DFT results

Calculations on MnTa2S6 (C2/m) with r2SCAN (remark: With all its spins parallel, the crystal lies 29 meV per spin above this order in r2SCAN+rVV10, which is far less than in the model. So its spins don't follow the model, and none of these values can be relied on) yield an average manganese spin moment with its induced spin polarisation included of 3.23 Bohr magnetons.
Calculations on Ruddlesden-Popper Sr3Cr2O7 with r2SCAN yield an average chromium spin moment with its induced spin polarisation included of 1.89 Bohr magnetons.
With r2SCAN, we obtain for Pd3Pt2Ag (P4/mmm) an average platinum spin moment with its induced spin polarisation included of 0.46 Bohr magnetons.
Calculations on Rb2LaOsO6 (Fm-3m) with r2SCAN yield an average osmium spin moment with its induced spin polarisation included of 0.91 Bohr magnetons.
With r2SCAN+U, we obtain for NdCoB5O10 (P21/c) an average cobalt spin moment with its induced spin polarisation included of 3 Bohr magnetons.
Calculations on MnAlGeO5 (Pnnm) with r2SCAN yield an average manganese spin moment with its induced spin polarisation included of 3.95 Bohr magnetons.
Calculations on Ti2NbAuN (P4/mmm) with r2SCAN yield an average titanium spin moment with its induced spin polarisation included of 0.91 Bohr magnetons.
With r2SCAN+U, we obtain for Ba3ZnW2O9 (C2) an average tungsten spin moment with its induced spin polarisation included of 1 Bohr magnetons.
Calculations on Sc2PtAl3 (P63/mmc) with r2SCAN yield an average scandium spin moment with its induced spin polarisation included of 0.52 Bohr magnetons.
Calculations on TaV2Ga (P4/mmm) with r2SCAN (remark: With all its spins parallel, the crystal lies 88 meV per spin above this order in r2SCAN, which is far less than in the model. So its spins don't follow the model, and none of these values can be relied on) yield an average vanadium spin moment with its induced spin polarisation included of 1.77 Bohr magnetons.
With r2SCAN, we obtain for BaScSn (P4/nmm) an average scandium spin moment with its induced spin polarisation included of 0.89 Bohr magnetons.
Calculations on Cs4CaMn3F12 (Im-3m) with r2SCAN+U yield an average manganese spin moment with its induced spin polarisation included of 5 Bohr magnetons.